Calculated properties

compound & space group & case & method & result \\
\hline
CaAu3Al7 & R-3c & (11-23) surface, ending in Al over Al and 2 Al & r2SCAN & work function 4.31 eV \\
delta-GeS2 & - & As incorporated on the Ge sublattice, under the most favorable growth conditions for the defect & r2SCAN+rVV10 with HSE06 band edges & formation energy with the Fermi level at midgap 1.18 eV \\
α-KHF2 & I4/mcm & Sr incorporated on the K sublattice, under the most favorable growth conditions for the defect & r2SCAN with HSE06 band edges & defect formation energy at the valence band maximum (q = +1) -4.34 eV; defect formation energy at the valence band maximum (q = 0) 4.84 eV \\
SnNb2O6 & C2/c & (110) surface, ending in O over Sn, half a plane of O, Nb, 2 O and O & r2SCAN & shift of the outer O atoms toward the vacuum, relative to the slab midplane -0.65 Å \\